According to GGA-PBEsol, Ba2PbS3 (space group P-3m1, no. 164) (keeping the Ba2CaS3 lattice) has a computed energy gap of 1.97 eV.
At the HSE06+D3(BJ) level, Sc2SeO5 (space group Aem2, no. 39) shows a computed energy gap of 4.93 eV.
At the HSE level, LiLuCl4 (space group I41/a, no. 88) (+1.2% biaxial strain parallel to (100)) shows a computed energy gap of 6.23 eV.
According to optPBE-vdW, KNbS3 (space group Amm2, no. 38) (uniaxial [001] strain of -2.4%) (remark: doubtful: it relaxed to a cell whose proportions differ from the given one's by over 8%) has a computed energy gap of 0.61 eV.